First-principles data

IrTe2/ZnO(10-10) interface by r2SCAN with HSE06 band edges (remark: this method failed its lab check) → electron barrier 0.76 eV, hole barrier 1.74 eV
1L α-In2Se3 (tetrahedral In down)/Pd(100) interface by r2SCAN+rVV10 with HSE06 band edges (remark: the sheet didn't stay whole; this method failed a lab check: a barrier's change between two contacts, against spectra) → electron barrier 0.208 eV, hole barrier 1.329 eV
LaCd(100) [Pm-3m] contact to Cu2HgSiTe4(001) [I-42m] by r2SCAN+rVV10 with HSE06 band edges (remark: this method failed a lab check: a barrier's change between two metals on one substrate) → electron barrier 0.56 eV, hole barrier 0.13 eV
Ba0.5Si0.5O0.91N0.39/GaN stack by r2SCAN with hybrid band edges (remark: a learned potential made the glass; this method failed a lab check: barrier for electrons) → electron barrier 1.686 eV
ScRe2/Ge(111) interface by r2SCAN with HSE06 band edges (remark: this method failed its lab check) → electron barrier 0.50 eV, hole barrier 0.15 eV
YIn3 on CdS(000-1) by r2SCAN with HSE06 band edges (remark: this method failed its lab check) → electron barrier 0.35 eV, hole barrier 1.81 eV
TiH2(112) [I4/mmm] contact to TiPtSn(110) [F-43m] by r2SCAN+rVV10 with HSE06 band edges (remark: this method failed a lab check: a barrier's change between two metals on one substrate) → electron barrier 0.87 eV, hole barrier 0.33 eV
Al0.8La0.2O1.09N0.27/GaN stack by r2SCAN with hybrid band edges (remark: a learned potential made the glass; this method failed a lab check: barrier for electrons) → electron barrier 2.019 eV
Zr(10-10) [P63/mmc] contact to GdNbO4(010) [C2/c] by r2SCAN+rVV10 with HSE06 band edges (remark: this method failed a lab check: a barrier's change between two metals on one substrate; 4f levels left out) → electron barrier 0.81 eV, hole barrier 4.37 eV
PtZn/6H-SiC(0001) interface by r2SCAN with HSE06 band edges (remark: this method failed its lab check) → electron barrier 1.51 eV, hole barrier 1.39 eV
NiAl(110) [Pm-3m] contact to BaTiO3(11-20) [R3m] by r2SCAN+rVV10 with HSE06 band edges (remark: this method failed a lab check: a barrier's change between two metals on one substrate) → electron barrier 0.19 eV, hole barrier 3.47 eV
Hf2Ga/CdTe(001) interface by r2SCAN with HSE06 band edges (remark: this method failed its lab check) → electron barrier 0.78 eV, hole barrier 0.47 eV
Si2Ta2O9/GaN stack by r2SCAN with hybrid band edges (remark: a learned potential made the glass; this method failed a lab check: barrier for electrons) → electron barrier 1.868 eV
amorphous P0.8Ti0.2O2.4 on 4H-SiC by r2SCAN with hybrid band edges (remark: a learned potential made the glass; this method failed a lab check: barrier for electrons) → electron barrier 2.639 eV
Sr(0001) [P63/mmc] contact to YOF(0001) [R-3m] by r2SCAN+rVV10 with HSE06 band edges (remark: this method failed a lab check: a barrier's change between two metals on one substrate) → electron barrier 0.77 eV, hole barrier 5.89 eV
Lu0.5Sr0.5O0.91N0.23/4H-SiC stack by r2SCAN with hybrid band edges (remark: a learned potential made the glass; this method failed a lab check: barrier for electrons) → electron barrier -0.124 eV
SrPd2(110) [Fd-3m] contact to Sr2Ta2O7(010) [Cmcm] by r2SCAN+rVV10 with HSE06 band edges (remark: this method failed a lab check: a barrier's change between two metals on one substrate) → electron barrier 0.02 eV, hole barrier 4.34 eV
Er3Si5/InGaP2(110) interface by r2SCAN with HSE06 band edges (remark: this method failed a lab check: a barrier's change between two contacts on one III–V crystal; this method failed a lab check: a barrier's change between two nitrides or other such compounds on Si or Ge; 4f levels left out) → electron barrier 0.52 eV, hole barrier 1.22 eV
TiO2-terminated SrTiO3(001) covered by Bi(0001) by r2SCAN+rVV10 with HSE06 band edges → electron barrier 0.81 eV
ScNiGa2 on In2AsP(001) by r2SCAN with HSE06 band edges (remark: this method failed its lab check) → electron barrier 0.02 eV, hole barrier 0.73 eV
Pd(110) [Fm-3m] contact to BAs(110) [F-43m] by r2SCAN+rVV10 with HSE06 band edges (remark: this method failed a lab check: a barrier's change between two metals on one substrate) → electron barrier 1.45 eV, hole barrier 0.31 eV
LiNbO3(11−20) covered by Sr(111) by r2SCAN+rVV10 with HSE06 band edges → electron barrier 0.40 eV
MgSiN2(100) covered by Co(0001) by r2SCAN+rVV10 with HSE06 band edges → electron barrier 3.20 eV
4H-structured SiC(10−10) covered by Ti(0001) by r2SCAN+rVV10 with HSE06 band edges → electron barrier 1.23 eV; vs expt.: Ti on SiC (4H): Schottky barrier for electrons = 1.21 eV (forward I-V)
ScB2/Ga2AsSb(001) interface by r2SCAN with HSE06 band edges (remark: this method failed its lab check) → electron barrier 0.12 eV, hole barrier 0.30 eV
VN(100) [Fm-3m] contact to FeGa3(001) [P42/mnm] by r2SCAN+rVV10 with HSE06 band edges (remark: this method failed a lab check: a barrier's change between two metals on one substrate) → electron barrier 0.46 eV, hole barrier 0.46 eV
TiAl3(001) [I4/mmm] contact to AlInP2(100) [P-4m2] [zincblende (110)] by r2SCAN+rVV10 with HSE06 band edges (remark: this method failed a lab check: a barrier's change between two metals on one substrate) → electron barrier 0.94 eV, hole barrier 1.25 eV
TiB/diamond(001) interface by r2SCAN with HSE06 band edges (remark: this method failed its lab check) → electron barrier 3.71 eV, hole barrier 1.59 eV
BaWO4(101) covered by Ni(001) by r2SCAN+rVV10 with HSE06 band edges → electron barrier 2.01 eV
Pd5B2(100) [C2/c] contact to AlInN2(010) [Pmc21] [wurtzite (10-10)] by r2SCAN+rVV10 with HSE06 band edges (remark: this method failed a lab check: a barrier's change between two metals on one substrate) → electron barrier 0.88 eV, hole barrier 1.63 eV
CoSi/Ge(110) interface by r2SCAN with HSE06 band edges → electron barrier 0.66 eV, hole barrier 0.00 eV
Im-3m Ra(110) on Ama2 Sr2SnS4(100) by r2SCAN+rVV10 with HSE06 band edges (remark: this method failed a lab check: a barrier's change between two metals on one substrate) → electron barrier 0.81 eV, hole barrier 2.77 eV